{"formula": "antipolar orthorhombic (Pbca) HfO₂ with Sn on 3.12% of cation sites and uncompensated O vacancies on 3.12% of O sites", "case": "stress-free, one quasi-random Hf31SnO62 cell", "xc": "PBEsol", "remark": "not checked against measurements", "ΔE vs. Pca2_1 [meV per formula unit]": -7.5}
{"formula": "zinc-doped ZrO₂, antipolar orthorhombic phase (Pbca), 6.25% of cation sites doped, 3.12% of oxygen sites vacant as compensation", "case": "stress-free, one quasi-random Zr30Zn2O62 cell", "xc": "r²SCAN+rVV10", "remark": "not checked against measurements", "ΔE vs. Pca2_1 [meV per formula unit]": -8.5}
{"formula": "tetragonal P42/nmc phase of Hf₀.₅Zr₀.₅O₂ with Al (6.25% of cation sites) and Y (6.25% of cation sites), charge-balanced by vacancies on 3.12% of the O sublattice", "case": "stress-free, one quasi-random Hf14Zr14Al2Y2O62 cell", "xc": "PBEsol", "remark": "the same calculation in r2SCAN+rVV10 missed its lab check; the tetragonal cell is distorted, and is tetragonal only on average", "ΔE vs. Pca2_1 [meV per formula unit]": -50.1}
{"formula": "antipolar HfO₂ (orthorhombic, Pbca, No. 61) with cation-site occupancies of 12.5% Y and 6.25% Ge and a compensating O-site vacancy fraction of 3.12%", "case": "stress-free, one quasi-random Hf26Y4Ge2O62 cell", "xc": "r²SCAN+rVV10", "remark": "not checked against measurements", "ΔE vs. Pca2_1 [meV per formula unit]": -2.7}
{"formula": "tetragonal P42/nmc phase of ZrO₂ with Gd (6.25% of cation sites) and Ge (3.12% of cation sites), charge-balanced by vacancies on 1.56% of the O sublattice", "case": "stress-free, one quasi-random Zr29Gd2GeO63 cell", "xc": "HSE06 on r²SCAN+rVV10 geometries", "remark": "the same calculation in r2SCAN+rVV10 missed its lab check", "ΔE vs. Pca2_1 [meV per formula unit]": -22.7}
{"formula": "antipolar orthorhombic (Pbca) ZrO2 with In on 12.5% of the cation sites and Ta on 12.5% of the cation sites", "case": "stress-free, one quasi-random Zr24In4Ta4O64 cell", "xc": "PBEsol", "remark": "not checked against measurements", "ΔE vs. Pca2_1 [meV per formula unit]": -10.3}
{"formula": "ZrO₂ in the tetragonal P42/nmc phase with 3.12% calcium and 3.12% molybdenum substitution on the cation sublattice", "case": "stress-free, one quasi-random Zr30CaMoO64 cell", "xc": "LDA", "remark": "the same calculation in r2SCAN+rVV10 missed its lab check", "ΔE vs. Pca2_1 [meV per formula unit]": -8.3}
{"formula": "tetragonal P42/nmc ZrO₂ with Dy substituting 6.25% of the cation sites and charge-compensating vacancies on 1.56% of the O sites", "case": "stress-free, one quasi-random Zr30Dy2O63 cell", "xc": "HSE06 on r²SCAN+rVV10 geometries", "remark": "the same calculation in r2SCAN+rVV10 missed its lab check", "ΔE vs. Pca2_1 [meV per formula unit]": 4.2}